First-principles data

Hg3OCl4 (P2_13, No. 198) was studied in DFT (r2SCAN), where its mean Hg Bader volume equals 22.4 Å3, its mean O Bader volume equals 13.8 Å3 and its mean Cl Bader volume equals 29.7 Å3.